Q: What does PBEsol on r2SCAN+rVV10 geometries give for a slab model of the orthorhombic Pca21 Hf0.5Zr0.5O2 (100) surface (free-standing, 6 cation layers) (P along c, Hf and Zr in alternate planes, 1×2 periodicity, bare slab, doping 2 Sc_Hf and 1 V_O per 51 Å², dopant sites in the second cation plane from the face with the lower vacuum level before doping) (remark: not checked against measurements; the doped film is only metastable)?
A: The energy of solution of Sc from cubic bixbyite Sc2O3, releasing monoclinic HfO2 is 0.420 eV per Sc and the doping-induced shift in the vacuum-level offset (high-E_vac side minus low-E_vac side, as assigned before doping) is 0.19 eV.

Task: estimate the LDA on r2SCAN+rVV10 geometries result for a free-standing (0001)-cut membrane of corundum-structured Al2O3 (R-3c) comprising 7 cationic layers (indexed on a 4.8 × 4.8 × 13.0 Å cell, 2×2 supercell, clean, 1 Sc substituting for Al per 78 Å² cell in the second cation layer) (remark: not checked against measurements).
Answer: solution energy (taking up bixbyite Sc2O3 and giving off corundum) 0.817 eV per Sc and Δ(E_vac,near − E_vac,far) on doping (faces near to and far from the dopants) -0.10 eV

Task: estimate the LDA on r2SCAN+rVV10 geometries result for a (10-10) slab in vacuum with 6 cation layers cleaved from bulk wurtzite GaN (space group P6_3mc) (1 Sc_Ga in a bare 2×1 cell of 33 Å², dopants in the innermost layers) (remark: not checked against measurements).
Answer: solution energy (taking up rock-salt ScN and giving off wurtzite GaN) 1.115 eV per Sc and magnitude of the doping-induced change in the vacuum-level step 0.07 eV

Q: What does LDA on r2SCAN+rVV10 geometries give for a free-standing La2O3 (0001) thin film of 6 cation layers (hexagonal, P-3m1) (indexed on a 3.9 × 3.9 × 6.1 Å cell, 2×2 supercell, clean, 1 Sc substituting for La per 53 Å² cell in the second cation layer) (remark: not checked against measurements)?
A: The solution energy (taking up bixbyite Sc2O3 and giving off hexagonal La2O3) is 0.849 eV per Sc and the Δ(E_vac,near − E_vac,far) on doping (faces near to and far from the dopants) is 0.13 eV.

Task: estimate the r2SCAN on r2SCAN+rVV10 geometries result for a free-standing (-111) film of 6 cation layers cut from monoclinic (P21/c) ZrO2 (bare, doped with 2 Sc for Zr and 1 O vacancy per 44 Å² cell, dopants in the middle layers) (remark: not checked against measurements).
Answer: energy of solution of Sc from cubic bixbyite Sc2O3, releasing monoclinic ZrO2 0.741 eV per Sc and magnitude of the doping-induced change in the vacuum-level step 0.12 eV